{"compound": "ordered Ba0.5Sr0.5Zr0.5Ti0.5O3", "space_group": "F-43m", "method": "rigid-ion Morse (force field)", "remark": "doubtful: the cell and its end members may not have kept one structure", "excess enthalpy over a mechanical mixture of Fm-3m Ba2ZrTiO6 and Fm-3m Sr2ZrTiO6 [meV atom⁻¹]": 3.162}